| compound | space group | system | theory | remark | result | expt. |
|---|---|---|---|---|---|---|
| Ta4VWMn2 | P4/mmm | 1 + 1 superlattice | SevenNet-0 (machine-learned potential) | - | bulk elastic modulus 226 GPa | - |
| Li2Nb2FeRuPb2 | P-4m2 | 1/1 superlattice | BEEF-vdW | doubtful | average electron effective mass 0.44 m₀ | - |
| MgZnC2N4 | R-3m | 1 + 1 superlattice | r²SCAN | - | average electron effective mass 0.84 m₀ | - |
| MoWPt2Pd2 | Pmm2 | 1/1 superlattice | r²SCAN | - | ρ 16.26 g/cm^3; mean NN distance 2.728 Å; unit cell dimension a 2.766 Å; unit-cell parameter b 3.946 Å; unit-cell edge length c 8.260 Å; Mo–neighbour distance averaged over the 12 closest atoms 2.768 Å | - |
| ordered Hf0.5Zr0.5Ge | Pmc21 | 2/2 superlattice | r²SCAN | - | calculated band gap 0.00 eV | - |
| Co2ZrSi2 | I4/mmm | - | WC | - | calculated band gap 0.00 eV | - |
| YScC3N6 | P21/m | 2/2 superlattice | PET-OMAD-S (machine-learned potential) | - | G_VRH 47.41 GPa; aggregate Young's modulus Y (VRH) 124.3 GPa; polycrystalline Poisson's ratio ν (Hill average) 0.311; aggregate compressional wave velocity VP 7.239 km s⁻¹; vt (polycrystal) 3.793 km s⁻¹; Debye temperature ΘD from the average sound velocity 557.4 K | - |
| Cs2BiSbS4 | R3m | 1/1 superlattice | r²SCAN | - | hole effective mass mh* harmonically averaged over directions 1.923 m₀ | - |
| MoTaO4 | P2/m | - | LDA | - | highest spin moment of any atom 2.229 μ_B | - |
| Pd4Ag2ZnHg | Pmmm | 3/3 superlattice | r²SCAN | - | E_f -0.26 eV atom⁻¹ | - |
| Y2FeAg | P4/mmm | - | LDA (VWN) | - | magnetic moment per atom 0.00 μB per atom | - |
| L12 TiAl3 | - | - | GGA-PBEsol | - | E_f -0.38 eV atom⁻¹ | TiAl3 (I4/mmm): formation enthalpy = -142.26 kJ/mol (298 K) |
| Mn6CoNi | P-6m2 | 2/2 superlattice | GGA-PBEsol | - | volume per atom 10.2 A^3/atom | - |
| ZnGa2Se2S2 | Cmm2 | 1/1 superlattice | PET-OMAD-S (machine-learned potential) | - | E_f -0.68 eV atom⁻¹ | - |
| LaGaSe2 | Pmn21 | - | MS-PBEl | doubtful: it includes the strain energy of another functional's geometry | E_f -1.38 eV atom⁻¹ | - |
| Mg4La6GaSn | Cmmm | 2/2 superlattice | r²SCAN | - | density of states within about 0.4 eV of the Fermi energy 0.824 states/eV per atom | - |
| Sn2Ge2SeSTe2 | Pc | 2 + 2 superlattice | r²SCAN | doubtful | hole effective mass mh* harmonically averaged over directions 0.210 m₀ | - |
| HfZrTi2Te8 | P2/m | 1/1 superlattice | OFR2 | doubtful: it includes the strain energy of another functional's geometry | E_f -0.86 eV atom⁻¹ | - |
| tetragonal Mo2B | I4/mcm | - | r²SCAN | - | E_f -0.33 eV atom⁻¹ | formation enthalpy = -106.8 kJ/mol (tetragonal) |
| Ti2W4MnCo | P-4m2 | 1/1 superlattice | r²SCAN | - | density of states within about 0.4 eV of the Fermi energy 0.649 states/eV per atom; spin polarization near EF 19.26 %; highest spin moment of any atom 1.436 μ_B | - |
| MgMoN2 | P63/mmc | - | PET-OMat-S (machine-learned potential) | - | E_f -0.95 eV atom⁻¹ | - |
| rock salt InSe | Fm-3m | - | HSE | - | density of states within about 0.4 eV of the Fermi energy 0.406 states/eV per atom | - |
| HfSSe | - | sheet, two layers, turned 180°, Se over S | rev-vdW-DF2 | - | adhesion energy between the two layers 0.196 J m⁻² | - |
| MoWCr2Ni2 | Imm2 | 1 + 1 superlattice | PET-OMat-S (machine-learned potential) | - | Debye temperature ΘD from the average sound velocity 433.2 K | - |
| Au3GaTe2Se2 | Fmm2 | 1 + 1 superlattice | GGA-PBEsol | - | density of states within about 0.4 eV of the Fermi energy 0.453 states/eV per atom | - |
| L12 Ni3Mn | - | - | PET-OMat-S (machine-learned potential) | - | E_f -0.13 eV atom⁻¹ | - |
| 1T-PdSe2 | - | - | mBEEF | - | density of states within about 0.4 eV of the Fermi energy 0.351 states/eV per atom | - |
| La2FeRuGe2 | P21/m | 2/2 superlattice | MACE-MPA-0 (machine-learned potential) | - | G_VRH 33.29 GPa; aggregate Young's modulus Y (VRH) 81.63 GPa; polycrystalline Poisson's ratio ν (Hill average) 0.226; aggregate compressional wave velocity VP 3.568 km s⁻¹; vt (polycrystal) 2.123 km s⁻¹; Debye temperature ΘD from the average sound velocity 250.8 K | - |
| Rh2PtTi2Al2 | R3m | 1/1 superlattice | HSE | - | volume per atom 15.3 A^3/atom | - |
| alpha-MoB2 | P6/mmm | - | GGA-PBEsol | - | E_f -0.35 eV atom⁻¹ | formation enthalpy = -96.2 kJ/mol (hexagonal, 298 K) |
| ZrSeS | R-3m | 2/2 superlattice | LDA | doubtful: the gap is so narrow that the bands may be crossed or inverted | calculated band gap 0.13 eV | ZrSeS (P-3m1): band gap = 1.46 eV (single crystal, n-type, approximate) |
| Mn3Fe3Ge2 | Pmmn | 2/2 superlattice | PET-OMat-S (machine-learned potential) | - | bulk elastic modulus 202 GPa | - |